Cu2Au4Ge [Cmmm] by r2SCAN → electrons per atom (filled shells, Ge 4p) 3.3, band centre from the Fermi level (filled shells, Ge 4p) -4.40 eV
cesium sodium uranium selenide (Cs3NaU3Se8) [R-3m, rhombohedral] by r2SCAN+rVV10 → net moment 0.4 μB/atom
YSc4In15 intermetallic [P4/mmm, tetragonal] by r2SCAN → electrons per atom (filled shells, In 5p) 2.1, band centre from the Fermi level (filled shells, In 5p) -3.46 eV
RhAsS4 [C2/m, monoclinic] by r2SCAN+rVV10 → elastic constant (C44) 82.0 GPa, elastic constant (C55) 19.2 GPa, elastic constant (C66) 12.1 GPa, elastic constant (C15) -1.1 GPa, elastic constant (C25) -4.1 GPa, elastic constant (C35) -34.7 GPa
Y8NiTe4Se3 [R-3m, rhombohedral] by r2SCAN+rVV10 → states at Fermi level with spin-orbit coupling 0.35 per eV per atom
Ca3Zn2Bi4 intermetallic [C2/m, monoclinic] by r2SCAN+rVV10 → elastic constant (C11) 65.3 GPa, elastic constant (C12) 22.2 GPa, elastic constant (C13) 20.6 GPa, elastic constant (C22) 79.4 GPa, elastic constant (C23) 41.3 GPa, elastic constant (C33) 54.7 GPa
thallium silver thorium telluride (Tl2Ag2ThTe4) [C2/m, monoclinic] by r2SCAN+rVV10 → mean Bader charge (Tl) 0.51 e, mean Bader charge (Ag) 0.08 e, mean Bader charge (Th) 2.02 e, mean Bader charge (Te) -0.80 e
gadolinium iridium boride (GdIr4B4) [P42/n, tetragonal] by r2SCAN → electrons per atom (filled shells, Gd 5d) 1.9, band centre from the Fermi level (filled shells, Gd 5d) -3.53 eV, electrons per atom (filled shells, Gd 4f) 7.1, band centre from the Fermi level (filled shells, Gd 4f) -5.54 eV, electrons per atom (filled shells, Ir 5d) 7.8, band centre from the Fermi level (filled shells, Ir 5d) -4.10 eV
lanthanum yttrium cobalt phosphide (LaY3Co8P8) [P4/mmm, tetragonal] by r2SCAN → net moment 0.0 μB/atom
zirconium indium antimonide (Zr5InSb3) [P63/mcm, hexagonal] by r2SCAN → mean Bader charge (Zr) 1.11 e, mean Bader charge (In) -0.93 e, mean Bader charge (Sb) -1.54 e
potassium mercury gold bromide (KHg2AuBr8) [P-1, triclinic] by r2SCAN+rVV10 → mean Bader basin volume (K) 22.7 Å³, mean Bader basin volume (Hg) 26.4 Å³, mean Bader basin volume (Au) 21.1 Å³, mean Bader basin volume (Br) 36.8 Å³
calcium ruthenium nitride (Ca8Ru3N8) [C2/m, monoclinic] by r2SCAN → largest spin moment within a sphere 0.38 μB